DFT results

When monoclinic Rb2PbCd2Se4 [C2/m] (pressure: 4 GPa) is calculated with r2SCAN, the median optical transition energy E_med is 5.007 eV.
When BaZrO3 [I4/mcm] (+4.5% shear strain between [100] and [001]) is calculated with r2SCAN, the median optical transition energy E_med is 8.854 eV, the E_strained − E_unstrained is 8.339 meV/atom and the shearing stress (τ) is 4.024 GPa.
When tetragonal SbGaO2Se [P4mm] (+1.5% equibiaxial strain in (001)) is calculated with r2SCAN, the median optical transition energy E_med is 4.697 eV.
We ran PBEsol on Ba2Sc2O5 [Pbam] (at 6 GPa) and found that its median optical transition energy E_med is 8.153 eV.